crystal & symmetry & system & theory & remark & result \\
\hline
clean Ru(0001) surface & - & reaction HfCp(NMe2)3 → C11H22HfN3* + H* (by C-H scission; HfCp(NMe2)3 = (cyclopentadienyl)tris(dimethylamido)hafnium) at a full inhibitor layer of butanoic acid (bound by nPrCOOH → C4H7O2* + ½ H2; 6.3 per nm²), 10 Pa gas pressure, 1.57 nm² cell & transition-state theory on r2SCAN+rVV10 & not checked against measurements; a surface atom is drawn up, over an unknown barrier; from a constrained structure, not a true saddle; the final products' energy is unknown; with estimated vibrations & log10 of the net rate per site in s⁻¹, ignoring competing reactions (150 °C) -96.1; log10 of the net rate per site in s⁻¹, ignoring competing reactions (250 °C) -79.1; log10 of the net rate per site in s⁻¹, ignoring competing reactions (350 °C) -67.5 \\
gaseous Cu(vtms)⁻ & - & singlet, in loosely held pieces, anion of: (vinyltrimethylsilane)copper & r2SCAN-D4//ωB97X-D3(BJ) & - & electronic energy of the triplet relative to the singlet 0.09 eV \\
pristine C54 TiSi₂(001) & - & Mo atom (bonded to 2 O and 2 Cl, and to 2 Si and Ti of the surface) of intact adsorbed MoO2Cl2, adsorbed at a surface density of 0.64 × 10¹⁴ per cm² & RPBE ΔSCF on r2SCAN+rVV10 geometries & its lab check passed, but had no case like this; the thin slab distorts; the surface is metastable, as it has a lower form; partly dissociated, with a bond stretched by over 18%; its calibration, in a metal, may not carry over; at best metastable, as a reacted form is lower; less sure for a transition metal in a compound & core-level Mo 3d5/2 binding energy (from the Fermi level, calibrated to one measured line) 228.32 eV \\
the gas-phase dissociative electron attachment e⁻ + MoO2(NH2)2 → MoO(NH2)2 + O⁻ & - & - & ωB97M-V//ωB97X-D3(BJ) & not checked against measurements; a ground state's spin is unsure & thermochemical threshold energy at 0 K 4.98 eV \\
monoclinic HfO₂ & P2₁/c & substitutional nickel on the hafnium site, N↑ − N↓ equivalent to 2 μB at q = -2 and 1 μB at q = -3 & DD-r2SCAN & such values missed their lab check & vertical photoionization energy (electron release from charge -3) 2.00 eV \\
free-standing ZrO₂ slab (parent phase: non-polar orthorhombic Pbcn, orientation: (100), cation layers: 6) & - & hkl in the 5.0 × 5.6 × 5.2 Å cell setting, 1 H₂O/29 Å² adsorbed on each face & r2SCAN+rVV10 & this method missed its lab check; the Pbcn crystal isn't quite a minimum & surface energy (mean of both faces, relative to the crystal and free H2O at 0 K) 1.0 J/m2; energy change from the bare film (per H2O taken up, negative if favorable) -2.381 eV \\
monoclinic (P21/c) Hf0.5Zr0.5O2 with Ti on 6.25% of the cation sites & - & clamped to the polar phase's (001) plane at -2% biaxial strain, in its own lowest orientation, one quasi-random Hf15Zr15Ti2O64 cell & GGA-PBEsol & not checked against measurements & energy relative to the polar Pca21 film -51.4 meV per formula unit \\
the reaction 3/2 [RhCl3]2(g) + 17/6 Si3H8(g) → Rh3Si4(s) + 9/2 SiCl2(g) + 34/3 H2(g) & - & - & optB88-vdW//rev-vdW-DF2 & this method missed its lab check, putting depositions too far uphill & electronic reaction energy -11.20 eV; reaction free energy with each gas at 1 bar (200 °C) -17.84 eV; reaction free energy with each gas at 1 bar (300 °C) -19.07 eV; reaction free energy with each gas at 1 bar (400 °C) -20.30 eV \\
interstitial Ru in amorphous Si₂N₂O & - & energetically preferred site of each cell, arithmetic mean over cells & r2SCAN+rVV10 on r2SCAN geometries & not checked against measurements; a learned potential made the glass; the guest binds to a flaw of the glass in some cells; inside a band & transition level above valence band (+3/+2) -1.03 eV \\
the reaction SiCl3OC(CH3)(CHC(CH3)(O))* → acac* + SiCl3* on Si-terminated PtSi(011) (axes b < a < c) & - & acac: acetylacetonate & RPBE//rev-vdW-DF2 & a lower, chelated state may have been missed; only an estimate, as no saddle converged & activation barrier from the adsorbed reactant 1.46 eV \\
amorphous oxide with a metal composition of In:Ga:Zn = 2:1:1 & - & O atom (bonded to 4 In; to 3 In without the defect; 3.53 Å from the defect) at interstitial H (charge -1; as a hydroxyl; nearest metals In at 2.8 Å, In at 2.8 Å, In at 2.9 Å, In at 3.0 Å and In at 3.1 Å) & LAK on r2SCAN geometries & such values missed their lab check; a learned potential made the glass; it may ionize in a larger cell; metals trap two of the electrons, and in HSE06 such forms are almost never as stable as charge +1; includes a lasting rearrangement of the glass & quadrupole coupling C_Q of ¹⁷O 2.37 MHz \\
methylated amorphous SiO₂ as a model for SiOCH, with 2.8 Si–CH₃ nm⁻² and 1.4 OH nm⁻² & - & methoxytrimethylsilane adsorbed, simulation cell cross-section 1.45 nm² & ωB97M-V//r2SCAN+rVV10 & not checked against measurements; one patch of a glass that a learned potential made; the slab may have a lower form & molecular adsorption energy (negative if bound) -0.91 eV \\
the reaction Al(CH3)2Cl2* → Al(CH3)2Cl* + Cl* on Al-terminated Al3Ta(110) & - & - & r2SCAN+rVV10//rev-vdW-DF2 & this method puts whole depositions too far uphill & reaction energy (each species adsorbed separately) -0.33 eV \\
a shorted capacitor of wurtzite AlN (0001) between Ni-ended NiSi2(001) electrodes & - & 8 cation planes thick, fluorite-type NiSi2 strained to fit the film, abrupt single-domain model, planes counted from the interface that the polarization points away from & r2SCAN+rVV10 & not checked against measurements; an electrode reconstructed & mean cation Bader charge in cation plane 7 2.39 e; mean cation Bader charge in cation plane 8 2.29 e \\
wurtzite Al₀.₇₅Sc₀.₂₅N containing 8.33 at.% lanthanum relative to total cations & - & (0001) thin film under +1% biaxial strain, one quasirandom Al₃₂Sc₁₂La₄N₄₈ supercell & r²SCAN & not checked against measurements & longitudinal sound speed along c at open circuit 8.34 km/s \\
CH2NH adsorbed on Cu(111) & - & - & rev-vdW-DF2 & - & zero-point energy change on adsorption 0.06 eV; net Bader charge on the adsorbate 0.04 e; work function change on adsorption (one adsorbate per 0.9 nm²) -1.19 eV; highest harmonic wavenumber of the adsorbate 3341 cm-1 \\
AlN(10-10), with one NH2 on each top Al and one H on each top N & - & N atom (in C6H18HfN3; bonded to 2 C and Hf; one of 3 alike) of the adsorbed product of the step N-H* + Hf(NMe2)4 → N-Hf(NMe2)3* + HNMe2, coverage 1.08 per nm² & r2SCAN+rVV10 & the product may have lower forms & shortest bond length N-C 1.45 Å; longest bond length N-C 1.46 Å; bond length N-Hf 2.12 Å; height above the adsorbate-free surface's top heavy atom 2.0 Å \\
reaction MoBr* → Mo* + Br* on Si-terminated tetragonal MoSi2(112) precovered with 7.3 Si per nm² & - & cell cross-section 1.24 nm^2 & harmonic transition-state theory on optB88-vdW//rev-vdW-DF2 & the same calculation in rev-vdW-DF2 missed its lab check on clean surfaces' barriers; the surface itself rearranges; the layer rearranges into a lower form than its reference; the search may have missed a lower arrangement of the layer; only an estimate, as no saddle converged & log10 of the backward rate constant in s⁻¹ (300 °C, per site at unit coverages) 10.6 \\
N interstitial at the Σ3 (111)[1-10] symmetric tilt grain boundary of CsCl-type NiAl & - & solute concentration per unit boundary area: 3.52 nm⁻² & r2SCAN + Landauer transport & this method missed its lab check on pure metals' clean boundaries; may not be converged & specific resistance added to the clean boundary's 0.139 fΩ m²; specific resistance 0.839 fΩ m²; mean electron reflection probability 47.5 %; Landauer conductance per area 0.5665 ×10¹⁵ S/m² \\
gaseous triisobutylaluminium (Al(iBu)3) & - & C atom (bonded to 2 H, C and Al; one of 3 alike), isolated molecule & r2SCAN+rVV10 & - & bond length C-H 1.10 Å; bond length C-C 1.54 Å; bond length C-Al 1.97 Å \\
Sc–In pair (neutral atoms, isolated) & - & ΔE = E_pair − ΣE_atom, lowest electronic state identified & scalar-relativistic LDA & not checked against measurements & interaction energy (1.3 Å apart) 44.97 eV; interaction energy (1.4 Å apart) 30.27 eV; interaction energy (1.5 Å apart) 20.14 eV; interaction energy (1.6 Å apart) 13.30 eV; interaction energy (1.8 Å apart) 5.384 eV; interaction energy (2 Å apart) 1.579 eV \\
wurtzite AlN co-doped with Mg (8.33% of cation sites) and Ti (8.33% of cation sites) & - & single-domain, fully relaxed Al₄₀Mg₄Ti₄N₄₈ supercell, one special quasi-random structure & r2SCAN+rVV10 & - & clamped-ion piezoelectric constant e33 -0.48 C/m²; internal-strain part of the piezoelectric constant e33 2.31 C/m²; clamped-ion elastic constant C33 434 GPa \\
amorphous In-Ga-O with In:Ga = 1:1 & - & Ga atom (bonded to 5 O; 3.47 Å from the defect) at an O vacancy (charge +2; the missing O was bonded to 3 In and 1 Ga; nearest metals Ga at 2.0 Å, In at 2.3 Å, In at 2.5 Å, In at 2.7 Å and In at 3.3 Å) & r²SCAN & not checked against measurements; a learned potential made the glass; without the cell's charged background, about 0.2 eV higher per unit of positive charge; with the core hole its sign may differ & initial-state Ga 1s binding-energy shift (relative to its element's mean in the defect-free film) 0.19 eV; initial-state Ga 1s binding-energy shift (relative to the same atom without the defect) 0.23 eV \\
bare Ge(001)-2×1 surface & - & reaction SiH3CH3(g) → SiH2CH3* + H* (dissociative adsorption; SiH2CH3 goes to the Sn atom and H to the Ge atom) at neighbouring atoms of two dimers in one row (bare Ge and bare Sn), periodic surface cell, 2.56 nm² & HSE06-D3(BJ)//r2SCAN+rVV10 & r2SCAN+rVV10 missed its lab check on barriers & activation barrier (from the adsorbed state) 0.93 eV; transition-state energy (relative to the separated reactants) 0.30 eV; reverse barrier 1.41 eV; overall barrier (largest rise from any state to a later one) 0.93 eV \\
aqueous [NiF4(H2O)2]²⁻ & - & distorted octahedral, triplet & ωB97M-V/SMD//B3LYP-D4 with no outer waters & a species may have a lower form & HOMO energy -9.800 eV; LUMO energy (may be a diffuse state) 0.978 eV; continuum solvation energy -923.2 kJ/mol; dipole moment (about the center of mass) 6.72 D \\
reaction Ta((CH3)3CNH)(NH2)* → Ta((CH3)3CNH)(NH)* + H* on N-terminated ε-TaN(10-11) & - & - & harmonic transition-state theory on optB88-vdW//rev-vdW-DF2 & the same calculation in rev-vdW-DF2 missed its lab check on barriers & log10 of the forward rate constant in s⁻¹ (200 °C) 4.4; log10 of the forward rate constant in s⁻¹ (300 °C) 6.0; log10 of the forward rate constant in s⁻¹ (400 °C) 7.3; log10 of the backward rate constant in s⁻¹ (300 °C, per site at unit coverages) -4.0 \\
Zr–Ru pair (neutral atoms, isolated) & - & lowest-energy state found, zero impact parameter, as a function of c.m. collision energy & scalar-relativistic CCSD(T) & not checked against measurements & distance of closest approach (at 300 eV) 0.902 Å; distance of closest approach (at 1000 eV) 0.671 Å \\
Ti2N & P42/mnm & Mn migration by the vacancy mechanism, on Ti's site, paired with a vacancy of Ti & PBEsol on r2SCAN geometries & not checked against measurements; activation energies built on it missed their lab check & migration barrier (within the (001) plane) 2.27 eV; upper bound on the migration barrier (in all three dimensions) 2.39 eV; top of the highest hop in which the guest moves (above the lowest guest-vacancy pair) 2.17 eV \\
Kr–Cs pair (neutral atoms, isolated) & - & lowest-energy state found, zero impact parameter, as a function of c.m. collision energy & scalar-relativistic Hartree-Fock & not checked against measurements & distance of closest approach (at 1000 eV) 0.700 Å; distance of closest approach (at 3000 eV) 0.4899 Å \\
CH₂CHCH* → CHCHCH* + H* on Al/Ir-terminated IrAl(110) & - & - & harmonic transition-state theory on optB88-vdW//rev-vdW-DF2 & the same calculation in rev-vdW-DF2 missed its lab check on barriers & log10 of the forward rate constant in s⁻¹ (200 °C) 9.7; log10 of the forward rate constant in s⁻¹ (300 °C) 10.3; log10 of the forward rate constant in s⁻¹ (400 °C) 10.8; log10 of the backward rate constant in s⁻¹ (300 °C, per site at unit coverages) 5.3 \\
exchange reaction Zn(CH₃)₂(g) + SiH₂Cl₂(g) → Zn(CH₃)Cl(g) + SiH₂ClCH₃(g) & - & - & ωB97X-D3(BJ) & - & activation entropy at 298 K and 1 bar (from separated reactants, singlet path) -161.7 J/(mol K); zero-point contribution to the activation enthalpy (from separated reactants, singlet path) 4.8 kJ/mol \\
SiCO glass without hydrogen (carbon content 9 at.%, represented by Si₄₂C₁₀O₆₄) & - & one H2O molecule & r2SCAN on r2SCAN+rVV10 geometries & not checked against measurements; the glass is a bond-switching model; for the intact gas, which may also react with the glass & solution energy at the lowest site (from the free gas, negative if bound, median over 5 cells) -0.58 eV \\